Calculated properties

| Crystal | Space group | Case | experimental value | Method | Remark | Result |
|---|---|---|---|---|---|---|
| InAl2NP2 | I-4m2 | -3% uniaxial strain along [001] | - | DFT (r2SCAN) | - | mean atomic volume 17.6 Å³ per atom |
| tetragonal Lu$_3$O$_4$Br | P4/mmm | - | - | DFT (r2SCAN) | without LO-TO splitting | top zone-centre optical mode 573 cm^-1 |
| 3C-SiC | F-43m | - | band gap 2.4 eV (3C, zincblende, 298 K) | rSCAN | - | calculated energy gap 1.74 eV |
| Al8As5Sb3 | R3m | - | - | PET-OMAD-S (machine-learned potential) | - | mean atomic volume 25.1 Å³ per atom |